Calculated properties

Q: What does HSE06+rVV10 on r²SCAN+rVV10 geometries give for one potassium atom on a suspended hexagonal BN single layer with a four-atom nanopore centred on a missing N site, its three neighbours also missing (remark: the same calculation in r2SCAN+rVV10 missed its lab check)?
A: The E_b at the lowest-energy site, relative to the free atom (positive = bound) is 4.16 eV, the E_TS − E_free atom for penetration through the sheet is -3.73 eV, the lowest-energy-site energy with respect to an adatom on the pristine monolayer is -3.97 eV and the energy at the top of the pass-through path measured from the adatom state on the pristine monolayer is -3.54 eV.

Task: estimate the r²SCAN+rVV10 on rev-vdW-DF2 geometries result for single In atom on unsupported 1H-phase TaS2 monolayer with one substitutional O at an upper-face S site (remark: this method missed its lab check; noisy, as this method makes the sheet falsely magnetic).
Answer: E_b at the lowest-energy site, relative to the free atom (positive = bound) 3.30 eV, E_TS − E_free atom for penetration through the sheet 1.92 eV, lowest-energy-site energy with respect to an adatom on the pristine monolayer -0.27 eV and energy at the top of the pass-through path measured from the adatom state on the pristine monolayer 4.96 eV

Q: What does HSE06+rVV10 on r²SCAN+rVV10 geometries give for one Al atom on free-standing pristine graphene (remark: the same calculation in r2SCAN+rVV10 missed its lab check; may not be converged)?
A: The E_b at the lowest-energy site, relative to the free atom (positive = bound) is 1.14 eV and the E_TS − E_free atom for penetration through the sheet is 8.01 eV.

Q: What does r²SCAN give for the N-O pair (interstitial N and interstitial O) in Mo (space group Im-3m) (108-site supercell) (remark: not checked against measurements; the interaction reaches far, so further shells and periodic images may matter)?
A: The binding energy E_b in the most energetically favorable arrangement identified (positive values indicate attraction) is 0.569 eV.

Task: estimate the r²SCAN result for the Zn_Cu-C_i pair in Cu (copper) (space group Fm-3m) (108-site cell, d_pair = 4.02 Å, 1 host neighbor in common, CN(C–Cu) = 6) (remark: not checked against measurements).
Answer: binding energy of the complex (positive if association is favoured) 0.006 eV

Q: What does HSE06+rVV10 on r²SCAN+rVV10 geometries give for one Ni atom on free-standing pristine monolayer GaS (remark: the same calculation in r2SCAN+rVV10 missed its lab check)?
A: The E_b at the lowest-energy site, relative to the free atom (positive = bound) is 3.03 eV and the E_TS − E_free atom for penetration through the sheet is -1.31 eV.

Q: What does rev-vdW-DF2 on r²SCAN+rVV10 geometries give for one antimony atom on free-standing monolayer 1H-MoSe2 with a vacancy of one molybdenum and three of its selenium neighbours (cut from the upper face) (remark: the same calculation in r2SCAN+rVV10 missed its lab check)?
A: The E_b at the lowest-energy site, relative to the free atom (positive = bound) is 2.94 eV, the E_TS − E_free atom for penetration through the sheet is -1.99 eV, the lowest-energy-site energy with respect to an adatom on the pristine monolayer is -2.59 eV and the energy at the top of the pass-through path measured from the adatom state on the pristine monolayer is -1.64 eV.

Q: What does r²SCAN+rVV10 give for one Ti atom on suspended single-layer 1H-MoSe2 with two adjacent Se2 double vacancies, each an empty column (remark: this method missed its lab check)?
A: The E_b at the lowest-energy site, relative to the free atom (positive = bound) is 5.48 eV, the E_TS − E_free atom for penetration through the sheet is -4.59 eV, the energy relative to bulk Ti at its deepest site is -0.61 eV, the transition-state energy of through-layer migration, bulk titanium as reference is 0.28 eV, the lowest-energy-site energy with respect to an adatom on the pristine monolayer is -3.50 eV and the energy at the top of the pass-through path measured from the adatom state on the pristine monolayer is -2.61 eV.

Q: What does RPBE on r²SCAN+rVV10 geometries give for single Pd atom on free-standing pristine h-BN monolayer (remark: the same calculation in r2SCAN+rVV10 missed its lab check)?
A: The E_b at the lowest-energy site, relative to the free atom (positive = bound) is 0.48 eV and the E_TS − E_free atom for penetration through the sheet is 6.00 eV.

Q: What does rev-vdW-DF2 on r²SCAN+rVV10 geometries give for one Ni atom on free-standing single-layer trigonal-prismatic (1H) MoS2 with one top-face S vacancy, at 6% biaxial tensile strain (remark: the same calculation in r2SCAN+rVV10 missed its lab check)?
A: The E_b at the lowest-energy site, relative to the free atom (positive = bound) is 4.94 eV, the E_TS − E_free atom for penetration through the sheet is -3.70 eV, the lowest-energy-site energy with respect to an adatom on the pristine monolayer is -1.25 eV and the energy at the top of the pass-through path measured from the adatom state on the pristine monolayer is -0.02 eV.

Q: What does r²SCAN+rVV10 give for one Na atom on free-standing monolayer 1H-MoTe2 with O in place of one Te of the upper face (remark: this method missed its lab check)?
A: The E_b at the lowest-energy site, relative to the free atom (positive = bound) is 1.89 eV, the energy relative to bulk Na at its deepest site is -0.75 eV and the lowest-energy-site energy with respect to an adatom on the pristine monolayer is -0.78 eV.

Task: estimate the rev-vdW-DF2 on r²SCAN+rVV10 geometries result for a single Ni adatom on free-standing pristine monolayer h-BN under 4% biaxial tensile strain (remark: the same calculation in r2SCAN+rVV10 missed its lab check).
Answer: E_b at the lowest-energy site, relative to the free atom (positive = bound) 1.39 eV and E_TS − E_free atom for penetration through the sheet 2.48 eV

Task: estimate the rev-vdW-DF2 on r²SCAN+rVV10 geometries result for one Fe atom on free-standing graphene with a six-atom hole (one ring) whose 6 rim atoms are replaced by O (remark: the same calculation in r2SCAN+rVV10 missed its lab check).
Answer: E_b at the lowest-energy site, relative to the free atom (positive = bound) 1.08 eV and lowest-energy-site energy with respect to an adatom on the pristine monolayer -0.53 eV

Task: estimate the RPBE on r²SCAN+rVV10 geometries result for isolated Nb atom on a suspended pristine 1H-MoS2 monolayer (remark: the same calculation in r2SCAN+rVV10 missed its lab check; a lower state that displaces an atom of the sheet isn't counted).
Answer: E_b at the lowest-energy site, relative to the free atom (positive = bound) 2.16 eV

Q: What does RPBE on rev-vdW-DF2 geometries give for single Ag atom on unsupported 1H-phase TaS2 monolayer with one substitutional O at an upper-face S site (remark: the same calculation in r2SCAN+rVV10 missed its lab check)?
A: The E_b at the lowest-energy site, relative to the free atom (positive = bound) is 1.43 eV, the E_TS − E_free atom for penetration through the sheet is 2.65 eV, the lowest-energy-site energy with respect to an adatom on the pristine monolayer is -0.08 eV and the energy at the top of the pass-through path measured from the adatom state on the pristine monolayer is 4.01 eV.

Q: What does rev-vdW-DF2 on r²SCAN+rVV10 geometries give for Rh adatom on free-standing 1L 1H-MoTe2 with one V_Mo point defect (remark: the same calculation in r2SCAN+rVV10 missed its lab check)?
A: The E_b at the lowest-energy site, relative to the free atom (positive = bound) is 8.62 eV, the E_TS − E_free atom for penetration through the sheet is -4.55 eV, the lowest-energy-site energy with respect to an adatom on the pristine monolayer is -5.24 eV and the energy at the top of the pass-through path measured from the adatom state on the pristine monolayer is -1.17 eV.